Compound & Symmetry & Theory & Γ-point frequency of the computational cell's topmost phonon branch [cm^-1] & Enthalpy of mixing ΔH_mix from the R3m end members InSbTe₃ and InSbSe₃ [meV atom⁻¹] \\
\hline
monoclinic ordered InSbTe₁.₅Se₁.₅ & Pm, no. 6 & r2SCAN+D3(BJ) & 194.6 & 16.98 \\